First-principles data

At the HSE06@PBE level, BaCaZr2O6 (P4/mmm) shows a theoretical min. direct gap of 5.492 eV.
At the HSE06@PBE level, PbZr3O4F6 (Fm-3m) (at 8 GPa) shows a theoretical min. direct gap of 4.875 eV.